DFT results

scalar-relativistic r2SCAN predicts that an isolated pair of neutral Tc and Te atoms (lowest electronic state found, relative to the separate atoms) (remark: not checked against measurements) has a potential energy of interaction with the atoms 0.35 Å apart of 8621.7 eV, a potential energy of interaction with the atoms 0.4 Å apart of 5932.0 eV, a potential energy of interaction with the atoms 0.45 Å apart of 4272.0 eV, a potential energy of interaction with the atoms 0.5 Å apart of 3178.1 eV, a potential energy of interaction with the atoms 0.6 Å apart of 1822.6 eV and a potential energy of interaction with the atoms 0.7 Å apart of 1050.4 eV.

scalar-relativistic Hartree-Fock predicts that an isolated pair of neutral Si and Kr atoms (lowest electronic state found, relative to the separate atoms) (remark: not checked against measurements) has a potential energy of interaction with the atoms 1.8 Å apart of 5.789 eV, a potential energy of interaction with the atoms 2 Å apart of 2.960 eV, a potential energy of interaction with the atoms 2.2 Å apart of 1.578 eV, a potential energy of interaction with the atoms 2.4 Å apart of 0.867 eV, a potential energy of interaction with the atoms 2.6 Å apart of 0.484 eV and a potential energy of interaction with the atoms 2.8 Å apart of 0.270 eV.

scalar-relativistic ωB97M-V gives an isolated pair of neutral Ga and Te atoms (lowest electronic state found, relative to the separate atoms) (remark: not checked against measurements) a potential energy of interaction with the atoms 0.3 Å apart of 9725.3 eV, a potential energy of interaction with the atoms 0.35 Å apart of 6552.2 eV, a potential energy of interaction with the atoms 0.45 Å apart of 3267.9 eV, a potential energy of interaction with the atoms 0.5 Å apart of 2335.9 eV, a potential energy of interaction with the atoms 0.6 Å apart of 1292.4 eV and a potential energy of interaction with the atoms 0.7 Å apart of 770.0 eV.

scalar-relativistic ωB97M-V gives a two-atom system of uncharged Ne and Ga in free space (ΔE = E_pair − ΣE_atom, lowest electronic state identified) (remark: not checked against measurements) a potential energy of interaction with the atoms 1 Å apart of 49.07 eV, a potential energy of interaction with the atoms 1.1 Å apart of 29.94 eV, a potential energy of interaction with the atoms 1.2 Å apart of 18.62 eV, a potential energy of interaction with the atoms 1.3 Å apart of 11.85 eV, a potential energy of interaction with the atoms 1.4 Å apart of 7.727 eV and a potential energy of interaction with the atoms 1.5 Å apart of 5.163 eV.